First-principles data

* Mg4ZrAg5 in P4/mmm: GGA-PBEsol lowest optical phonon at the zone centre (negative if imaginary) 50.54 cm⁻¹